DFT results

Formula  Symmetry  Theory  Mean plasma energy ħω_p [eV]
LaTe5  #129  r²SCAN+rVV10, from the Fermi surface  6.80
Lu6MoSb2  P-62m  r²SCAN+rVV10, from the Fermi surface  1.11
Pr2Os3Rh3B4  P6/mmm  r²SCAN+rVV10, from the Fermi surface  3.32
Pr2Rh3Ge  #166  r²SCAN+rVV10, from the Fermi surface  4.56
Mn2ZnH  #119  r²SCAN, from the Fermi surface  5.08
BaTiSe3  #194  r²SCAN, from the Fermi surface  1.18
Fe3AlH  #221  r²SCAN, from the Fermi surface  5.31
BaPdP  #198  r²SCAN, from the Fermi surface  1.53
Cs3PtGe4  #132  r²SCAN+rVV10, from the Fermi surface  2.28
V3AsN  Cmcm  r²SCAN+rVV10, from the Fermi surface  3.05
KAl2Ge  #129  r²SCAN, from the Fermi surface  4.05
AcGeTe4  Pmn21  r²SCAN+D4, from the Fermi surface  4.70
Y2RuGe2  #12  r²SCAN, from the Fermi surface  1.98
HfGeTe  P4/nmm  r²SCAN, from the Fermi surface  3.65
ScCoP  #62  PBEsol, from the Fermi surface  2.44
Nb2WO7F  #65  r²SCAN+rVV10, from the Fermi surface  3.44
Zr6NiBi2  #189  r²SCAN, from the Fermi surface  3.04
LuNiGe2Si  #65  r²SCAN, from the Fermi surface  4.35
A15 Ti3Ir  #223  r²SCAN, from the Fermi surface  3.23
LiZr5Te4  #82  r²SCAN+rVV10, from the Fermi surface  2.28
Y6RuGa  #11  r²SCAN, from the Fermi surface  1.44
PrRh2IrB2  #66  r²SCAN+rVV10, from the Fermi surface  4.57
NiBi6Cl  C2/m  r²SCAN+rVV10, from the Fermi surface  2.43
ThMn2AlSi2  #65  r²SCAN, from the Fermi surface  2.74